Computed values

LAK on r²SCAN geometries gives an H atom (neighbours Ga at 1.54 Å (which has 3 O), Ga at 2.10 Å (5 O); nearest O at 2.41 and 2.42 Å) at an O vacancy with two H 3.5 and 4.1 Å away (charge 0; as two H on metals; the missing O was bonded to 1 In and 2 Ga; the metals nearest to the vacant site are Ga at 2.0 Å, In at 2.0 Å, Ga at 2.3 Å, In at 3.0 Å and In at 3.5 Å) in non-crystalline In-Ga oxide of metal composition In:Ga = 1:2 (remark: such values missed their lab check, which had only other elements; a learned potential made the glass) a ²H NMR quadrupolar coupling parameter C_Q of 0.091 MHz and an asymmetry parameter of the nuclear quadrupole interaction of 0.17.
r²SCAN+rVV10//rev-vdW-DF2 gives ZrI3* → ZrI2* + I* on the Al-terminated D0₂₃ ZrAl3(110) surface (remark: this method puts whole depositions too far uphill) a ΔE_rxn (species adsorbed separately) of -0.35 eV.
PBE0-D3(BJ)/SMD//B3LYP-D4 predicts that the cleavage of the Si–C bond in SiF3-CH2CH2SiH3 (model cluster for SiC or SiCO) by aqueous OH⁻ (explicit solvation by 3 further H2O, 1 mol dm⁻³ etchant, by an associative mechanism) (remark: this method missed its lab check) has a ΔG(separated reactants → reactant complex) at 25 °C of 34.3 kJ/mol, a ΔG of the adduct intermediate with respect to the separate reactants at 25 °C of -42.0 kJ/mol, a ΔG of TS2 relative to the separated reactants (Si–O formation, Si–C cleavage and H transfer, 25 °C) of 96.0 kJ/mol and a ΔG(separated reactants → product complex) at 25 °C of -139.0 kJ/mol.
DFT (r2SCAN) gives an O vacancy with added NH near the interface of orthorhombic Hf0.5Zr0.5O2(100) on amorphous SiO2 (0.3 Å into the orthorhombic Hf0.5Zr0.5O2 from interface 1) (remark: one site in one model; the passivant doesn't stay bonded at the defect; the defect moves or rebonds away from this site; includes a wider rearrangement of the stack; its depth differs with its charge; the same calculation in HSE06 missed its lab check) a defect charge transition energy (+5/+4) above the valence band edge of orthorhombic Hf0.5Zr0.5O2 of 0.58 eV and a defect charge transition energy (+4/0) above the valence band edge of orthorhombic Hf0.5Zr0.5O2 of 1.06 eV.
HSE06//r²SCAN+rVV10 predicts that initially clean monoclinic WO3(001) with 5.5 × 10¹⁴ O atoms per cm² replaced, each by 2 F atoms (surface area of 1.08 nm² per cell) (remark: a rebuilt layer, which a real surface needn't reach) has a valence band edge of the top half of the slab, referenced to the vacuum level of -10.23 eV and a LUMO energy of the top half of the slab with respect to the vacuum level of -7.00 eV.
DFT (PBEsol) predicts that the band of the Ga-O stretch of OH bonded to Ga (one mode per cell) at the reacting site before the step O-SiH2(NHtBu)* + H2O → O-SiH2(OH)* + tBuNH2 (earlier: SiH2(NHtBu)2 binds at O-H and loses NHtBu as tBuNH2) on OH-terminated amorphous InGaZnO4 (6.9 OH nm⁻²) (in-plane cell area of 1.2 nm²) (remark: not checked against measurements; one small patch, and a learned potential made the glass) has an IR intensity per cell with the field normal to the surface of 8.3 km/mol.
r²SCAN on r²SCAN+rVV10 geometries gives a surface Ti atom (bonded to 5 O, and to N of the adsorbate; 1.0 Å below the adsorbate-free surface's top heavy atom) beside the adsorbed product of the step NH3 → NH2* + H* (NH3 dissociates at a bond to H) on clean rutile TiO2(110) surface (adsorbed at an areal density of 0.87/nm²) (remark: the product may have lower forms; less sure, as electrons probably drifted into a level that the hole pulls down) a Bader charge of Ti with the core hole (hole charge included) of 2.07 e.
r²SCAN on r²SCAN+rVV10 geometries predicts that the reaction Ge-Se + H2 → Ge-H + H-Se of one molecule with one Ge-Se bond in GeSe in non-crystalline form (mean from a sample of 3 typical bonds) (remark: barely checked against measurements; a learned potential made the glass; probably about 0.2 eV too low, to judge by coupled cluster on molecules; many such bonds gave no path; at some sites the attacked bond doesn't fully break) has a barrier height from the molecule's lowest-energy configuration adjacent to the bond of 1.57 eV.
RPBE//r²SCAN+rVV10 gives the reaction Hf(NMe2)4 → Hf(NMe2)3* + NMe2* (dissociative adsorption) on bare Ta(110) (1.23 nm² cell) (remark: r2SCAN+rVV10 missed its lab check on barriers) an activation energy from the adsorbed state of 0.65 eV, a relative energy of the transition state (zero = separated reactants) of 0.56 eV and a ΔE‡_rev of 0.04 eV.
DFT (r2SCAN) gives an aluminum–boron defect pair (AlGa–BGa) in GaN (charge +1, Cs symmetry, local vibrational mode: the 3rd highest of 10 found about its light atoms, mostly of atoms other than the defect's B and Al) (remark: further local modes may be missing) a fraction of the mode's kinetic energy on one N atom 1.54 Å from the defect B atom of 0.32, a mode kinetic energy fraction on N at 1.53 Å from the defect B atom (higher value of 2 such neighbors) of 0.31 and a proportion of the vibrational mode's kinetic energy carried by an N neighbour 1.53 Å away from the B of the defect (lesser share of 2 such neighbours) of 0.30.
r²SCAN+rVV10 gives the reaction O(surface) + Cl2(g) → 2 Cl(surface) + 1/2 O2(g) on (0001) face of α-quartz (SiO2), originally adsorbate-free and capped by Si-O-Si bridges, with 2.8 × 10¹⁴ O atoms/cm² each replaced by 2 Cl (surface area of 1.44 nm² per cell) (remark: not checked against measurements; a rebuilt layer, which a real surface needn't reach) a mean energy change of the reaction on going from zero to this coverage of 0.14 eV.
r²SCAN+rVV10 gives the reaction Si-Si + H2S → Si-SH + H-Si of one molecule with one Si-Si bond in amorphous H12Si108 (a-Si:H, 10 at.% H) (at one 2.35 Å bond picked for a low transition state, with the attacked Si bonded to 4 Si, and the leaving Si to 4 Si at angles of 99°, 104° and 119° to the bond, at the transition state) (remark: a learned potential made the glass; the highest of 2 saddles) a Bader effective charge of the Si being attacked of 0.31 e, a Bader charge of the leaving silicon of 0.02 e, a QTAIM charge of the molecule's S atom of -0.48 e and a transferred-H Bader charge of -0.20 e.
rev-vdW-DF2 predicts that the band of the rock of NH2 bonded to two Mo (mixed with the twist of NH2 bonded to two Mo; the lower in wavenumber of 2 such; one mode per cell) at the reacting site after the step NH3 → NH2* + H* (NH3 dissociates at a bond to H) on Mo(110)-(2×1)-O with O in threefold hollows at half-monolayer coverage (in-plane cell area of 1.1 nm²) (remark: such values missed their lab check in r2SCAN+rVV10; the product may have lower forms) has a harmonic frequency ω of 656 cm^-1.
rev-vdW-DF2//r²SCAN+rVV10 predicts that the reaction Si(SiH3)4(g) → Si(SiH3)3* + SiH3* (dissociative adsorption) at the two atoms of one dimer (bare Si and bare Si) on otherwise H-covered Si(001)-2×1 (2.36 nm² cell) (remark: r2SCAN+rVV10 missed its lab check on barriers) has an activation energy from the adsorbed state of 0.45 eV, a transition state energy E_TS referenced to the non-interacting reactants of -0.19 eV, a barrier ΔE‡ to the back reaction of 2.56 eV and an overall barrier height, max(E_j − E_i) over all states i and later states j of 0.45 eV.
r²SCAN-D4/SMD//B3LYP-D4 predicts that the oxidation of the Ge–Si bond in the SiGe cluster model GeH(GeH3)2-SiH3 by HO2⁻ in water (reactants plus 3 explicit H2O, etchant conc. 1 M, multistep oxidative route) (remark: this method missed its lab check; ωB97M-V's barriers for Ge and SiGe are far above those from measured etch rates) has a common logarithm of the transition-state theory (TST) rate per bond per second in 1 molar etchant at 25 °C of 7.3.
DFT (r2SCAN) predicts that Li on Al's site in α-Al2O3 (R-3c) (net spin 2 μB at charge +2 and 1 μB at charge +1) (remark: the spin is unsure; one charge would lose its carrier to a band; from an extrapolated curve; such values missed their lab check) has a Franck–Condon relaxation energy in charge state +2 after a vertical transition from charge state +1 of 0.58 eV and an electron–phonon coupling strength (Huang–Rhys factor) in charge state +2, from the geometry of charge state +1 of 8.0.